First-principles data

LDA+SOC run on Mo2C (Pbcn), Si substituting for C, 25% Si finished: electronic density of states near the Fermi level (within about 0.4 eV) = 0.648 states/eV per atom
BEEF-vdW run on orthorhombic Rh3RuOs2Ba3P6 (F222) finished: electronic density of states near the Fermi level (within about 0.4 eV) = 0.392 states/eV per atom
LAK run on ZrTiSe4 (P2/m) finished: electronic density of states near the Fermi level (within about 0.4 eV) = 0.125 states/eV per atom
HISS run on orthorhombic titanium gallium carbide Ti3GaC (Cmmm), neutral carbon vacancy (VC), 30-atom cell finished: electronic density of states near the Fermi level (within about 0.4 eV) = 0.489 states/eV per atom
r2SCAN meta-GGA run on tetragonal mercury barium copper oxide HgBa2CuO4 (P4/mmm), neutral mercury vacancy (VHg), 32-atom cell finished: electronic density of states near the Fermi level (within about 0.4 eV) = 0.245 states/eV per atom
HSE06 hybrid DFT run on Y2RhPd (P4/mmm), neutral Y vacancy, 32-atom cell finished: electronic density of states near the Fermi level (within about 0.4 eV) = 0.455 states/eV per atom
M11-L run on cubic Nb-Cr compound Nb3Cr (Fm-3m) finished: electronic density of states near the Fermi level (within about 0.4 eV) = 1.292 states/eV per atom
HSE06 hybrid DFT run on tetragonal calcium iridium platinum silicide Ca2IrPt3Si4 (P-4m2), neutral calcium vacancy (VCa), 30-atom cell finished: electronic density of states near the Fermi level (within about 0.4 eV) = 0.290 states/eV per atom
r2SCAN meta-GGA run on Ba5Ca (P4/mmm), neutral Ba vacancy (next to 8 Ba), 24-atom cell finished: electronic density of states near the Fermi level (within about 0.4 eV) = 1.543 states/eV per atom
HSE06 hybrid DFT run on monoclinic Sr-Cu compound Sr2Cu (C2/m) finished: electronic density of states near the Fermi level (within about 0.4 eV) = 0.671 states/eV per atom
HSE06 hybrid DFT run on YV6Sn6 (P6/mmm), Sb substituting for Sn (6-fold site), 1 in 18 finished: electronic density of states near the Fermi level (within about 0.4 eV) = 0.379 states/eV per atom
HSE06 hybrid DFT run on orthorhombic Sc5Si2As (Fmmm), neutral arsenic vacancy (VAs), 32-atom cell finished: electronic density of states near the Fermi level (within about 0.4 eV) = 0.755 states/eV per atom
optB88-vdW run on tetragonal VTi3C2N2 (P4/mmm), niobium at the vanadium position (Nb(V)), 1 in 4 finished: electronic density of states near the Fermi level (within about 0.4 eV) = 0.425 states/eV per atom
EV93 run on Al3N2As (P63mc), neutral Al vacancy (next to 1 N), 48-atom cell finished: electronic density of states near the Fermi level (within about 0.4 eV) = 0.073 states/eV per atom
r2SCAN meta-GGA run on Ca3Pd4Al4 (I-42m), Zn substituting for Pd, 1 in 12 finished: electronic density of states near the Fermi level (within about 0.4 eV) = 0.435 states/eV per atom
GGA-PBEsol run on hexagonal scandium germanide Sc5Ge3 (P63/mcm), vanadium at the germanium position, 1 in 12 finished: electronic density of states near the Fermi level (within about 0.4 eV) = 0.787 states/eV per atom, spin polarization near EF = -6.59 %, total magnetization of the cell = 2.732 μ_B, highest spin magnetic moment among all atomic sites = 1.801 μ_B